Computed values

Formula	Symmetry	System	Method	Zinc-67 nuclear quadrupole coupling constant (NQCC) [MHz]	Atomic spin population (Voronoi partitioning) [electrons]
IGZO	P2/m, no. 10	aluminum–fluorine defect pair (Al_Ga–F_i), Ga and Zn ordered in rows, charge +2, spin 3/2, about C1 symmetry, nucleus: Zn with 4 O at 1.94 to 2.00 Å, 4.23 Å from the atom with the most spin	r2SCAN on HSE06 geometries	-5.77	0.013